Calculated properties

gas-phase electron-impact dissociative ionization e + ScH2(NH2) → ScH2⁺ + NH2 + 2e by r2SCAN-D4//ωB97X-D3(BJ) (remark: not checked against measurements; a ground state's spin is unsure) => minimum energy thermochemically required for the reaction at 0 K 10.98 eV
dipolar dissociation (DD) channel e + CrI3 → I⁻ + [CrI2]⁺ + e (gas phase, rearranged cation) by r2SCAN-D4//ωB97X-D3(BJ) (remark: not checked against measurements) => minimum energy thermochemically required for the reaction at 0 K 7.80 eV